{"compound": "OH-terminated α-cristobalite SiO2(101) with 4.9 single Si-OH groups per nm²", "system": "band of the O-H stretch of weakly hydrogen-bonded OH bonded to Si (the higher in wavenumber of 2 such; one mode per cell) at the reacting site before the step O-HfI3* + H2O → O-HfI2(OH)* + HI (earlier: HfI4 binds at O-H and loses I as HI), 1.6 nm² surface cell", "method": "r²SCAN+rVV10", "⟨d⟩ of the stretching bonds [Å]": 0.963, "Cartesian IFC between the bonded atoms in the bond direction [eV/Å²]": 49.4, "H···O hydrogen-bond length [Å]": 2.49}
{"compound": "otherwise H-covered Si(110)", "system": "band of the Si-H stretch of SiH bonded to three Si (2 modes per cell) beside the reacting site before the step Ge2H6(g) → GeH3* + GeH3* (at two bonded surface atoms (bare Si and bare Ge)), 1.3 nm² cell", "method": "r²SCAN+rVV10", "⟨d⟩ of the stretching bonds [Å]": 1.496, "Cartesian IFC between the bonded atoms in the bond direction [eV/Å²]": 15.7}
{"compound": "hydroxylated (0001) surface of α-Al2O3 at a bridging OH coverage of 15.3 nm⁻²", "system": "band of the O-H stretch of hydrogen-bonded OH bonded to two Al (one mode per cell) at the reacting site before the step O-H* + Si(nPr)Cl3 → O-Si(nPr)Cl2* + HCl, 1.4 nm² surface cell", "method": "rev-vdW-DF2", "⟨d⟩ of the stretching bonds [Å]": 0.986}